Simulation summary

| formula | case | theory | remark | initial-state Zn 1s core-level shift (CLS) from the mean Zn binding energy in the defect-free film [eV] | initial-state contribution to the Zn 1s binding energy shift, referenced to the same atom with no defect present [eV] |
|---|---|---|---|---|---|
| a-InGaZnO4 | Zn atom (bonded to 4 O; to 5 O without the defect; 2.67 Å from the defect) at an O vacancy (charge 0; the missing O was bonded to 2 Ga and 1 Zn; nearest metals Ga at 2.3 Å, Zn at 2.7 Å, Ga at 3.1 Å, Ga at 3.2 Å and Zn at 3.5 Å) | r2SCAN | not checked against measurements; a learned potential made the glass; includes a lasting rearrangement of the glass; with the core hole its sign may differ | -0.04 | -0.08 |